Calculated properties

[r²SCAN] ScTl2BiS4 in P2/m, Cl substituting for S (6-fold site), 1 in 16: lattice parameter along the a axis = 6.906 Å, b lattice parameter = 3.888 Å, length of lattice vector c = 7.930 Å, average distance from the impurity site to the 6 nearest atoms = 3.111 Å, relative change in volume per atom = 1.107 %
[HSE06] MgAl2Se4 in P-42m, S substituting for Se, 1 in 16: lattice parameter along the a axis = 5.442 Å, length of lattice vector c = 5.942 Å, average distance from the impurity site to the 3 nearest atoms = 2.345 Å, relative change in volume per atom = -0.892 %